DFT results

We ran r²SCAN+D3(BJ) on a (010) slab of monoclinic Pd5Se (C2/m, no. 12) (10.8 Å slab) and found that its specific surface energy is 1.53 J/m^2. We ran rMS-RPBEl on the (11-20) surface of InSnSb (P3m1) (4.3 Å film) (remark: doubtful: it includes the strain energy of another functional's geometry) and found that its specific surface energy is 0.32 J/m^2. We ran DFT (PBEsol) on a (10-10) slab of hexagonal MoHfSi (P-62m, no. 189) (18.2 Å slab) and found that its specific surface energy is 2.60 J/m^2. We ran r²SCAN+rVV10 on the (010) surface of SrAgCrTe3 (P21/m) (4.2 Å film) (remark: doubtful: it includes the strain energy of another functional's geometry) and found that its specific surface energy is 0.50 J/m^2. When a (11-20) slab of hexagonal ZnAuRh2Ba4 (P-6m2, no. 187) (11.3 Å slab) is calculated with PET-OMat-S (machine-learned potential), the specific surface energy is 0.39 J/m^2. When a (010) slab of orthorhombic Al5Rh6Hf (Cmmm, no. 65) (6.3 Å slab) is calculated with r²SCAN+SOC (remark: doubtful: it includes the strain energy of another functional's geometry), the specific surface energy is 2.03 J/m^2. When a (100) slab of tetragonal PtMgBaGe2 (I-4m2, no. 119) (6.6 Å slab) is calculated with SG4 (remark: doubtful: it includes the strain energy of another functional's geometry), the specific surface energy is 0.96 J/m^2. When the (100) surface of InRhO3 (Pnma) (8.1 Å film) is calculated with hybrid DFT (HSE06), the specific surface energy is 1.66 J/m^2.